Calculated properties

AlScN2 [P-4m2, No. 115]
functional: GGA-PBE
mean clamped-ion dielectric constant: 5.919

Zn5CdS3Se3 [P3m1, No. 156]
functional: GGA-PBEsol
remark: doubtful
mean clamped-ion dielectric constant: 6.958
n∞ (orientational average): 2.638

Sn2SeS3 [P-3m1, No. 164]
functional: PBE+D3(BJ)
mean clamped-ion dielectric constant: 9.059
n∞ (orientational average): 3.010

defect chalcopyrite ZnGa2Se4 [I-4]
functional: GGA-PBE
mean clamped-ion dielectric constant: 7.705
n∞ (orientational average): 2.776

Ti2SrBaO6 [Fm-3m, No. 225]
functional: GGA-PBE
mean clamped-ion dielectric constant: 6.557
n∞ (orientational average): 2.561
signed birefringence (nε − nω): 0.000
lab value: Ba0.5Sr0.5TiO3 (alloy, Pm-3m): electronic permittivity 5.72 (298 K, square of refractive index, film deposited at 40% OMR, refractive index squared), refractive index 2.45 (film, at 470 nm, 298 K)

YScAl4N6 [Cm]
functional: GGA-PBE
mean clamped-ion dielectric constant: 5.470
n∞ (orientational average): 2.339

double perovskite ReLiBa2O6 [Fm-3m, No. 225]
functional: GGA-PBE
mean clamped-ion dielectric constant: 4.717
n∞ (orientational average): 2.172
signed birefringence (nε − nω): 0.000

B4Sb3As [P-43m, No. 215]
functional: GGA-PBE
remark: doubtful
mean clamped-ion dielectric constant: 11.31
n∞ (orientational average): 3.363

Si3Ge3N8 [Pm, No. 6]
functional: GGA-PBEsol
mean clamped-ion dielectric constant: 4.712

Zn4Mg2S3Te3 [Cm, No. 8]
functional: GGA-PBEsol
remark: doubtful
mean clamped-ion dielectric constant: 6.670
n∞ (orientational average): 2.583

CdZn3Te4 [Pm]
functional: r2SCAN+D3(BJ)
mean clamped-ion dielectric constant: 7.588
n∞ (orientational average): 2.755

Ba2BiSbO4Cl2 [Amm2]
functional: GGA-PBEsol
mean clamped-ion dielectric constant: 4.256
n∞ (orientational average): 2.063

AgK2As [Cmcm, No. 63]
functional: GGA-PBE
remark: doubtful
mean clamped-ion dielectric constant: 6.958
n∞ (orientational average): 2.638

Rb2TeBr3Cl3 [Fmm2]
functional: GGA-PBE
mean clamped-ion dielectric constant: 4.164
n∞ (orientational average): 2.041

MgZnSc4N4F4 [F-43m]
functional: GGA-PBE
mean clamped-ion dielectric constant: 4.756
n∞ (orientational average): 2.181
signed birefringence (nε − nω): 0.000

PdK2F6 [Fm-3m, No. 225]
functional: GGA-PBEsol
mean clamped-ion dielectric constant: 2.377
n∞ (orientational average): 1.542
signed birefringence (nε − nω): 0.000

RbCsClBr [P4mm, No. 99]
functional: GGA-PBEsol
mean clamped-ion dielectric constant: 2.995

Li3PSe3S [Cm, No. 8]
functional: r²SCAN
mean clamped-ion dielectric constant: 4.499
n∞ (orientational average): 2.121

Mg2CaAsN [C2/m, No. 12]
functional: GGA-PBE
remark: doubtful
mean clamped-ion dielectric constant: 7.217
n∞ (orientational average): 2.687

Zn2Mg5O7 [C2/m, No. 12]
functional: GGA-PBE
mean clamped-ion dielectric constant: 3.668
n∞ (orientational average): 1.915

MgGeO3 [R32, No. 155]
functional: GGA-PBE
mean clamped-ion dielectric constant: 3.867
n∞ (orientational average): 1.966
signed birefringence (nε − nω): 0.043
lab value: MgGeO3 (phase not stated): refractive index 1.755 (at 589 nm, middle principal value)

GeSiO4 [P2]
functional: GGA-PBEsol
mean clamped-ion dielectric constant: 2.816
n∞ (orientational average): 1.678

CsAlS2 [Fd-3m]
functional: GGA-PBE
mean clamped-ion dielectric constant: 3.846
n∞ (orientational average): 1.961
signed birefringence (nε − nω): 0.000

NaLi3C2O6 [C2/m]
functional: GGA-PBE
mean clamped-ion dielectric constant: 2.303
n∞ (orientational average): 1.518